Computed values

Within PBE+D3(BJ), PbZrO2I2 (space group P4mm) is found to have a formation energy of -1.92 eV per atom.
Within DFT-r2SCAN, stannite Ag₂ZnSiS₄ is found to have a formation energy of -0.59 eV per atom.
Hf3 O10 Zr2 (space group I4/mmm, No. 139) was studied in DFT-PBEsol, where its formation energy equals -3.58 eV per atom.
Within optB88-vdW, Ba1 Te3 Zr1 (space group P6₃/mmc, No. 194) (remark: doubtful: it includes the strain energy of another functional's geometry) is found to have a formation energy of -1.23 eV per atom.
Within DFT (LDA), B1 Ga2 N2 Sb1 (space group P3m1, No. 156) is found to have a formation energy of -0.19 eV per atom.
Measurements on O1 Ti1 (cubic, Fm-3m) find a formation enthalpy of -519.7 kJ/mol, or -2.693 eV/atom (298 K). O1 Ti1 (space group P6₃/mmc, No. 194) was studied in WC, where its formation energy equals -2.67 eV per atom.
Within rev-vdW-DF2, Sn2CGe (space group P-6m2) is found to have a formation energy of 1.12 eV per atom.
Se2 Te1 Y2 (space group I4̄m2, No. 119) was studied in SevenNet-0 (machine-learned potential), where its formation energy equals -1.53 eV per atom.
W2IrPt (space group Pmm2) was studied in MS2 (remark: doubtful: it includes the strain energy of another functional's geometry), where its formation energy equals -0.29 eV per atom.
Within DFT-PBEsol, As1 Ba1 Cu2 P1 (space group I4mm, No. 107) is found to have a formation energy of -0.54 eV per atom.
Within DFT-PBEsol, Lu1 O3 Sc1 (space group P3m1, No. 156) is found to have a formation energy of -3.65 eV per atom.
Within PBE+D3(BJ), In4 S1 Se3 (space group P3m1, No. 156) is found to have a formation energy of -0.50 eV per atom.
Within SevenNet-0 (machine-learned potential), Hf1 O6 Pb2 Sn1 (space group I4mm, No. 107) is found to have a formation energy of -2.02 eV per atom.
Zn2Ga2Se5 (space group P-3m1) was studied in MACE-MPA-0 (machine-learned potential) (remark: doubtful: it includes the strain energy of another functional's geometry), where its formation energy equals -0.43 eV per atom.
Within rev-vdW-DF2, Pd1 Pt1 S2 (space group R3m, No. 160) is found to have a formation energy of -0.28 eV per atom.
Mo1 Re1 Te4 (space group Cm, No. 8) was studied in r²SCAN+rVV10 (remark: doubtful: it includes the strain energy of another functional's geometry), where its formation energy equals -0.06 eV per atom.
Ga2 N6 Sc1 Y3 (space group C2/m, No. 12) was studied in rSCAN (remark: doubtful: it includes the strain energy of another functional's geometry), where its formation energy equals -1.30 eV per atom.
Pb3 Se2 Sn1 Te2 (space group Pm, No. 6) was studied in rVV10, where its formation energy equals -0.44 eV per atom.
Within MACE-MPA-0 (machine-learned potential), Hf2 In2 O7 (space group C2/m, No. 12) is found to have a formation energy of -2.68 eV per atom.
Within vdW-DF-C09, Nb1 P2 Ta1 (space group P3m1, No. 156) is found to have a formation energy of -0.12 eV per atom.
Experiment gives TiO2 (tetragonal) a formation enthalpy of -945.4 kJ/mol (298 K). Within DFT-PBE, TiO2 (space group Pnma) is found to have a formation energy of -3.06 eV per atom.
Sn6S5Se (space group P2/m) was studied in DFT-PBEsol, where its formation energy equals -0.46 eV per atom.
CoPtCu (space group I4mm) was studied in DFT-PBEsol (remark: doubtful: it includes the strain energy of another functional's geometry), where its formation energy equals 0.02 eV per atom.
Within DFT-PBEsol, Bi1 Cl6 Tl3 (space group Fm3̄m, No. 225) is found to have a formation energy of -0.92 eV per atom.